{"formula": "Ba3ScHf2O9", "sg": "P-3m1", "case": "Sn substituting for Hf, 1 in 4", "xc": "r2SCAN", "DOS near EF (about ±0.4 eV) [states/eV per atom]": 0.624}